| Formula | Case | Method | Remark | ⁷¹Ga quadrupolar coupling constant C_Q [MHz] |
|---|---|---|---|---|
| amorphous Ga-Zn oxide (Ga:Zn = 5:1) | Ga atom (bonded to 4 O at 1.79 to 1.87 Å), defect-free, quenched sample 8 | r2SCAN with semicore states | such values missed their lab check; a learned potential made the glass; the sign means little, as η is near 1 | -17.0 |
| amorphous In-Ga oxide (In:Ga = 1:5) | Ga atom (bonded to 5 O at 1.82 to 2.26 Å), defect-free, quenched sample 7 | LAK on r2SCAN geometries | such values missed their lab check; a learned potential made the glass | 29.1 |
| amorphous Ga2O3 (a-Ga2O3) | Ga atom (bonded to 6 O; to 5 O without the defect; 3.78 Å from the defect) at an O vacancy (charge +2; the missing O was bonded to 3 Ga; nearest metals Ga at 1.9 Å, Ga at 2.4 Å, Ga at 2.7 Å, Ga at 3.0 Å and Ga at 3.2 Å) | LAK on r2SCAN geometries | such values missed their lab check; a learned potential made the glass | 15.1 |